C$_{i}$ migration in ZrB$_2$ (P6/mmm, No. 191) (on the way C takes a site of B and pushes that atom out, at the highest saddle for diffusion within the (001) plane, C next to 2 B, host B displaced off the lattice sites) was studied in r2SCAN, where its shortest C-B interatomic distance equals 1.38 angstrom, its off-center displacement of C from the vacancy at the nearest ideal B site equals 0.65 angstrom and its C jump distance equals 0.85 angstrom.